First-principles data

We ran r2SCAN on r2SCAN+rVV10 geometries on a C atom (bonded to 3 H and Al; one of 2 alike) of intact adsorbed AlMe2Cl on TiN(111), with a full layer of NH in the places of the next N (coverage 1.08 per nm²) (remark: an idealized termination; a bond of the surface opens) and found that its ground-state QTAIM charge of C is -0.67 e.
We ran r2SCAN on r2SCAN+rVV10 geometries on a C atom (in a molecule with no bond to the surface; bonded to H and 2 C; one of 3 alike) of intact adsorbed Ir(acac)3 on hydroxylated α-Al2O3(0001), with 15.3 bridging OH per nm² (coverage 0.73 per nm²) and found that its ground-state QTAIM charge of C is -0.01 e, its Bader charge on C in the core-hole state, including the charge of the hole is -1.27 e and its adsorbate's uptake of Bader electrons in response to core ionisation (overstates the charge transfer) is 0.05.
When a C atom (in a molecule with no bond to the surface; bonded to N and 3 C; one of 2 alike) of intact adsorbed W(NtBu)2(NMe2)2 on α-cristobalite SiO2(101) with 2.4 OSiMe3 and 2.4 OH per nm² (coverage 0.61 per nm²) is calculated with r2SCAN on r2SCAN+rVV10 geometries (remark: one of several forms of this termination), the ground-state QTAIM charge of C is 0.50 e, the Bader charge on C in the core-hole state, including the charge of the hole is -0.63 e and the adsorbate's uptake of Bader electrons in response to core ionisation (overstates the charge transfer) is 0.04.
When a C atom (bonded to 3 H and C; one of 4 alike) of intact adsorbed Hf(NEtMe)4 on clean C54 TiSi₂(001) surface (0.64 nm⁻² coverage) is calculated with r2SCAN on r2SCAN+rVV10 geometries (remark: the thin slab distorts; the surface is metastable, as it has a lower form), the ground-state QTAIM charge of C is 0.04 e and the initial-state ΔBE(C 1s) range across like atoms (max − min) is 0.24 eV.